CuSbAsO6 (C2/c); r²SCAN; magnitude of m_s(Cu) with SOC 0.71 μB
Zr4Pt2N (Fd-3m); r²SCAN; DOS at E_F with SOC 0.19 per eV per atom; spin-orbit-corrected cohesive energy E_coh 6.66 eV atom⁻¹
Sr2LaZn2 (P4/mbm); r²SCAN; shear elastic modulus 16.8 GPa; Young's modulus 42.2 GPa; Poisson ratio (ν) 0.26; calculated density 4.54 g/cm³; K 29.0 GPa; Ranganathan–Ostoja-Starzewski anisotropy index 0.44
Ca2ScAg2 (P4/mbm); r²SCAN; visible light transmittance of a 10 nm film 32 %; spectral extent of optical hyperbolicity 0.00 eV; ⟨ε_2^inter⟩ (800–2500 nm) 42
ordered PuBr0.5Cl1.5 (C2/m); HSE; calculated minimum direct band gap 0.71 eV
KSr2Cr2F11 (I4/mmm); r2SCAN+U; volume per atom 15.1 Å³/atom
Ca3Ni6PtB2 (R-3m); r²SCAN; bulk elastic modulus 123 GPa
Ca2TiRh4As3 (P-4m2); r²SCAN; per-atom electron population of the occupied As(4p) states 3.8; occupied As 4p band center relative to the Fermi level -4.36 eV
Ba8Ni3Si43 (R32); r²SCAN; Ba 5d projected DOS at the Fermi level (states/eV per Ba atom) 0.32; Ni 3d projected DOS at the Fermi level (states/eV per Ni atom) 0.14; Si 3p projected DOS at the Fermi level (states/eV per Si atom) 0.15
CaTiSe3 (P6_3/mmc); r2SCAN+rVV10; wavelength of the reflectance dip 540 nm; dip reflectivity R_dip 27 %
EuZnGe (P63/mmc); r²SCAN; interband part of Im ε(ω) at a photon energy of 3 eV 9.0; interband part of Im ε(ω) at a photon energy of 5 eV 7.9
ReOBr4 (I4/m); HSE; calculated minimum direct band gap 0.71 eV